Simulation summary

When AlCu2InO4 [P-3m1] is calculated with PBE, the shear modulus (Hill average) is 46.98 GPa, the Young's modulus (Hill average) is 126.6 GPa, the elastic constant C11 is 183.9 GPa, the elastic constant C12 is 81.15 GPa and the elastic constant C13 is 97.31 GPa. We ran Stillinger-Weber (force field) on trigonal CdSe6Zn5 [P3m1] and found that its shear modulus (Hill average) is 28.72 GPa, its Young's modulus (Hill average) is 74.72 GPa, its elastic constant C11 is 109.3 GPa, its elastic constant C12 is 45.73 GPa, its elastic constant C13 is 38.96 GPa and its elastic constant C33 is 98.70 GPa. We ran PET-OMat-S (machine-learned potential) on monoclinic GePd2Pt2Si3 [Pm] and found that its shear modulus (Hill average) is 56.08 GPa, its Young's modulus (Hill average) is 149.5 GPa, its Poisson's ratio (Hill average) is 0.333, its longitudinal speed of sound in a polycrystal is 4.712 km/s, its transverse speed of sound in a polycrystal is 2.356 km/s and its elastic Debye temperature is 314.8 K. We ran r2SCAN on orthorhombic GeSi [Pmm2] and found that its shear modulus (Hill average) is 62.87 GPa, its Young's modulus (Hill average) is 151.0 GPa, its Poisson's ratio (Hill average) is 0.201, its Vickers hardness (empirical estimate) is 9.493 GPa and its longitudinal speed of sound in a polycrystal is 6.549 km/s.